Q: What does r²SCAN+rVV10 give for rhombohedral PtSnSi (R-3m) (element: Sn)?
A: The range of ¹¹⁹Sn Mössbauer isomer shifts across sites is 0.00 mm/s and the ¹¹⁹Sn quadrupole splitting is 0.01 mm/s.